First-principles data

We ran DFT (PBEsol) on the band of the rock of CH3 bonded to Si (mixed with the motion of the slab's own bonds; the 3rd highest in wavenumber of 3 such; one mode per cell) at the reacting site after the step O-H* + SiMe3(NMe2) → O-SiMe3* + HNMe2 on alpha-cristobalite SiO2 (101) surface carrying 4.9 × 10¹⁴ single silanols/cm² (simulation cell of 1.6 nm²) (remark: not checked against measurements; the product may have lower forms; less sure, as it couples to atoms that were held; rough, from few k-points) and found that its in-plane infrared intensity I_x + I_y per cell is 32 km/mol.
We ran PBEsol ΔSCF on r2SCAN+rVV10 geometries on a surface Hf atom (bonded to 3 O and 3 F, and to O of the adsorbate; 2.7 Å below the adsorbate-free surface's top heavy atom) beside intact adsorbed CO2 on amorphous HfO2 with 6.7 F per nm² (coverage 0.84 per nm²) (remark: its lab check passed, but had no case like this; one small patch, and a learned potential made the glass; the surface is metastable, as it has a lower form; its calibration, in a metal, may not carry over; a bond of the surface opens; less sure for a transition metal in a compound) and found that its Hf 4f7/2 BE (vs. E_vac of the adsorbate-free surface, one-point calibration to experiment) is 22.36 eV.